CuAlTe2 [P3m1], -0.5% biaxial strain in the (0001) plane; PET-MAD-S 1.6+D3(BJ) (machine-learned potential); lowest q = 0 optical phonon frequency ν_opt (minus sign if imaginary) 41.53 cm-1